First-principles data

LAK on r2SCAN geometries run on a-InGaZnO4 (low density, 5.24 g/cc), Zn atom (bonded to 3 O; to 4 O without the defect; 1.71 Å from the defect) at an O vacancy (charge 0; the missing O was bonded to 1 In and 2 Zn; nearest metals In at 1.7 Å, Zn at 1.7 Å, Zn at 2.9 Å, Ga at 3.1 Å and Ga at 3.3 Å) (remark: such values missed their lab check; a learned potential made the glass) finished: C_Q(⁶⁷Zn) = 19.5 MHz